Computed values

According to r2SCAN-D4//ωB97X-D3(BJ), the vapor-phase ligand metathesis of W(CH3)Cl4 with Al(CH3)3 giving W(CH3)2Cl3 and Al(CH3)2Cl (remark: not checked against measurements; strong spin-orbit coupling is left out) has a heat of reaction ΔH at 298 K of -66.2 kJ/mol.
According to CCSD(T)//ωB97X-D3(BJ), the reaction of WOF4 with PH3 to form WO(PH2)F3 and HF in the gas phase (remark: the same calculation in ωB97M-V missed its lab check on transition metals' reaction enthalpies) has a heat of reaction ΔH at 298 K of 99.7 kJ/mol.
According to ωB97M-V//ωB97X-D3(BJ), the vapor-phase ligand metathesis of PtCl2(CO)2 with In(CH3)3 giving Pt(CH3)Cl(CO)2 and In(CH3)2Cl (remark: not checked against measurements) has a heat of reaction ΔH at 298 K of -99.2 kJ/mol, a ΔG_rxn (100 °C, 1 bar) of -99.0 kJ/mol, a ΔG_rxn (200 °C, 1 bar) of -99.0 kJ/mol, a ΔG_rxn (300 °C, 1 bar) of -99.0 kJ/mol and a ΔG_rxn (400 °C, 1 bar) of -98.9 kJ/mol.
According to r2SCAN-D4//ωB97X-D3(BJ), the gas-phase proton-transfer ligand exchange between MoO2F2 and HN(CH3)2 forming MoO2(N(CH3)2)F + HF (remark: the same calculation in ωB97M-V missed its lab check on transition metals' reaction enthalpies) has a heat of reaction ΔH at 298 K of 18.9 kJ/mol.
According to PBE0-D3(BJ)//ωB97X-D3(BJ), the gas-phase protolysis Ta(NH2)Br4 + NH3 → Ta(NH2)2Br3 + HBr (remark: the same calculation in ωB97M-V missed its lab check on transition metals' reaction enthalpies) has a heat of reaction ΔH at 298 K of 46.7 kJ/mol.
According to PBE0-D3(BJ)//ωB97X-D3(BJ), the abstraction reaction W(CH3)6 + NH2 → W(CH2)(CH3)5 + NH3 in the gas phase (remark: the same calculation in ωB97M-V missed its lab check on transition metals' reaction enthalpies; a species has a lower, rearranged form) has a heat of reaction ΔH at 298 K of -43.7 kJ/mol.
At the PW6B95-D3(BJ)//ωB97X-D3(BJ) level, the abstraction reaction Ta(CH3O)5 + CH3 → Ta(CH3O)4(HCHO) + CH4 in the gas phase (remark: the same calculation in ωB97M-V missed its lab check on transition metals' reaction enthalpies) shows a heat of reaction ΔH at 298 K of -54.8 kJ/mol.
According to PBE0-D3(BJ)//ωB97X-D3(BJ), gas-phase abstraction from AlH(CH3)2 by atomic bromine to form Al(CH3)2 and HBr has a heat of reaction ΔH at 298 K of -21.3 kJ/mol.
At the ωB97M-V//ωB97X-D3(BJ) level, the gas-phase ligand exchange Ta(CH3O)5 + AlCl3 → Ta(CH3O)4Cl + Al(CH3O)Cl2 (remark: not checked against measurements) shows a heat of reaction ΔH at 298 K of -14.5 kJ/mol, a ΔG_rxn (100 °C, 1 bar) of -17.6 kJ/mol, a ΔG_rxn (200 °C, 1 bar) of -18.2 kJ/mol, a ΔG_rxn (300 °C, 1 bar) of -18.8 kJ/mol and a ΔG_rxn (400 °C, 1 bar) of -19.4 kJ/mol.
According to PBE0-D3(BJ)//ωB97X-D3(BJ), the gas-phase protolysis WH2Cp2 + PH3 → WH2(PH2)Cp + CpH (remark: the same calculation in ωB97M-V missed its lab check on transition metals' reaction enthalpies) has a heat of reaction ΔH at 298 K of 237.2 kJ/mol.
At the PW6B95-D3(BJ)//ωB97X-D3(BJ) level, the vapor-phase ligand metathesis of GeH4 with AlI3 giving GeH3I and AlHI2 (remark: not checked against measurements) shows a heat of reaction ΔH at 298 K of 64.2 kJ/mol.
According to PW6B95-D3(BJ)//ωB97X-D3(BJ), the gas-phase abstraction Ir(acac)(CO)2 + O → Ir(CH3C(O)CHC(CH2)O)(CO)2 + OH (acac: acetylacetonate) (remark: the same calculation in ωB97M-V missed its lab check on transition metals' reaction enthalpies) has a heat of reaction ΔH at 298 K of -39.4 kJ/mol.